AgNa₂AsS₄ (space group Pmn2₁, #31); DFT (r2SCAN); mean Na–neighbor distance (4 nearest neighbors): 2.747 Å
ordered BiOCl₀.₅Br₀.₅ (space group P4mm, #99), 2D form, 2-layer slab; vdW-DF-cx; ionization potential (IP): 7.33 eV
GaTi₂(001) slab (space group Cmcm, #63), 11.3 Å thick layer; mBEEF; calculated band-gap energy: 0.00 eV
Ge₃SSeTe(010) slab (space group Cm, #8), 9.9 Å thick layer; DFT (PBEsol); surface formation energy: 0.38 J/m^2
orthorhombic perovskite TiCaO₃, point defect Ag_Ti, substituted fraction x = 1/8; DFT (r2SCAN); cell length a: 5.491 Å; lattice parameter b: 7.625 Å; c: 5.386 Å; doped-site bond distance d_avg, averaged over the 6 nearest neighbours: 2.051 Å; volumetric strain based on volume per atom: 1.209 %
RuNb₈ (space group I4/mmm, #139); hybrid DFT (HSE06) (remark: doubtful: it includes the strain energy of another functional's geometry); E_form: -0.16 eV atom⁻¹
In₅Ag₂Sr (space group Immm, #71); DFT (r2SCAN); cell length a: 4.466 Å; lattice parameter b: 8.164 Å; c: 11.05 Å; crystal density: 7.234 g/cm³; nearest-neighbor distance averaged over all atoms: 2.852 Å; smallest interatomic separation: 2.748 Å
Bi₂MgTe₄ (space group R3̄m, #166), 2D form, 1-layer-thick film; rev-vdW-DF2; electron affinity χ: 4.27 eV
Li2MgIn (space group Fm-3m), (110) surface, 9.4 Å film; DFT (r2SCAN); surface formation energy: 0.69 J/m^2
TiHf₂S₅Se, point defect Sb_Hf (next to 6 S) in a sheet, Sb doping level: 25%; TASK (remark: doubtful); net spin magnetic moment per cell: 0.333 Bohr magnetons; maximum local spin moment: 0.078 Bohr magnetons
AlGa₂Pt₂(101̄0) slab (space group P3̄m1, #164), 11.0 Å thick layer; rev-vdW-DF2 (remark: doubtful: it includes the strain energy of another functional's geometry); surface formation energy: 1.60 J/m^2
PtV₂(001) slab (space group Fmmm, #69), 5.9 Å thick layer; MGGAC (remark: doubtful); work function Φ: 5.02 eV
FeNaFr₂Cl₆ (space group Fm3̄m, #225), point defect Oᵢ×, 30 atoms/cell; r2SCAN+rVV10; net spin magnetic moment per cell: 17 Bohr magnetons; maximum local spin moment: 4.072 Bohr magnetons
GaZnSc₂ (space group P4/mmm, #123), point defect Sn_Ga, substituted fraction x = 1/8; DFT (PBEsol); electronic density of states near the Fermi level (within about 0.4 eV): 0.635 states/eV per atom
Sn₂Zn₃MgSO₇ (space group Cm, #8), middle impurity pair; PBEsol+D3(BJ) (remark: doubtful: it includes the strain energy of another functional's geometry); pair interaction energy (negative = attractive): -0.777 eV
IrNb₂S₆ (space group C2/m, #12); r2SCAN+D3(BJ); E_form: -1.00 eV atom⁻¹
Bi₂Ge₃O₉ (space group P6₃/m, #176), point defect Ga_Ge, substituted fraction x = 1/6; r2SCAN+D3(BJ) (remark: doubtful: it includes the strain energy of another functional's geometry); ΔE_sub: 1.53 eV
In₇Ir₃ (space group Im3̄m, #229); DFT (r2SCAN); cell length a: 9.451 Å
La8As5P (space group I-4), Sb substituting for As (site 2 of 2), 10% Sb; hybrid DFT (HSE06); electronic density of states near the Fermi level (within about 0.4 eV): 0.689 states/eV per atom
In7AlP7As (space group Pm), neutral In vacancy (site 4 of 7), 32-atom cell, from the pure elements; DFT (LDA) (remark: doubtful: it includes the strain energy of another functional's geometry); ΔEf: 4.26 eV
alpha-V₂Cu₃O₈ (space group P1̄, #2), point defect Nb_V, substituted fraction x = 1/4; DFT (r2SCAN); cell length a: 5.158 Å; lattice parameter b: 5.432 Å; c: 6.550 Å; doped-site bond distance d_avg, averaged over the 4 nearest neighbours: 1.860 Å; volumetric strain based on volume per atom: 2.484 %
Al₃CoPt (space group P2₁/m, #11); DFT (r2SCAN); E_form: -0.72 eV atom⁻¹
PbFCl-type CaHCl, point defect Br_Cl, substituted fraction x = 1/16; DFT (r2SCAN); ΔE_sub: 0.58 eV
LiScC2O6 (space group R-3), neutral C interstitial, 30-atom cell, from the pure elements; hybrid DFT (HSE06); ΔEf: 4.64 eV